[RPBE] grain boundary diffusion of N in bcc Ta along the Σ3(111)[11̄0] symmetric tilt boundary (remark: the same calculation in r2SCAN missed its lab check): E(substitutional N) − E(most stable N state there) = 0.85 eV, relative energy of interstitial N, referenced to the most stable N state there = 0.00 eV